Simulation summary

hydroxylated wurtzite ZnO(0001) (5.6 bridging OH/nm²), O atom (bonded to H and C, and to Zn of the surface; donating an H bond to O) of intact adsorbed hexafluoroacetylacetone (enol), adsorbate coverage of 0.92 per nm² by r2SCAN ΔSCF on r2SCAN+rVV10 geometries (remark: its lab check passed, but had no case like this; the slab has an unscreened polarization field; a bond of the surface opens) -> screening component of the substrate-referenced oxygen 1s binding-energy shift 1.16 eV